Simulation summary

SnTl2HgI4 (C2/m), Mg replacing Tl, 25% Mg doping by r2SCAN+D3(BJ)-ATM (remark: doubtful: the cells may differ in a second way, such as a distortion that only some of them made, so their differences needn't come from the stated change) -> net spin moment of the cell 1 μB, largest spin moment on one atom 0.338 μB
AlIrU(10-10) (P-62m), 5.9 Å thick film by r²SCAN -> work function 3.0 eV
2H delafossite AlCuO2, Sc replacing Cu, site fraction 1/8 by HSE06 -> computed widest gap near the Fermi level 1.451 eV, computed gap between filled and empty levels 0.418 eV
PdRuP(1 1 0) (F-43m), 9.8 Å thick film by SCAN+rVV10 (remark: doubtful: it includes the strain energy of another functional's geometry) -> surface energy 2.0 J/m²
alpha-ZrI2 (P21/m), two-dimensional (2D) nanosheet, 2 monolayers by HSE12 -> computed band gap 0.9 eV; vs measured: bulk ZrI2 (α (β-MoTe2 type), P21/m): band gap 0.1 eV (approximate, electrical)
Ag5F4Br (I4/m) by WC -> volume 16 Å³ per atom
VNb3N4 (P3m1) by PBEsol+DMFT -> largest lasting moment of a d shell in the paramagnet 0.487 μB, largest instantaneous moment of a d shell 1.823 μB
KBaMo6Te6 (P-6) by optB88-vdW -> formation energy -0.6 eV per atom